ScPdZn₄ intermetallic in F-43m, #216 by MVS -> DOS within ~0.4 eV of EF 0.627 states/eV per atom
Ir₄Ni₅ intermetallic in I4/mmm, #139 by HSE06 -> DOS within ~0.4 eV of EF 0.894 states/eV per atom
NbCuAl₂ intermetallic in P4/mmm, #123, neutral N interstitial, 32-atom cell by r²SCAN -> DOS within ~0.4 eV of EF 0.283 states/eV per atom
La₂Pd₄Sb₃As in P-4m2, #115, neutral Sb-on-Pd antisite (site 3 of 3), 30-atom cell by r2SCAN+SOC -> DOS within ~0.4 eV of EF 0.422 states/eV per atom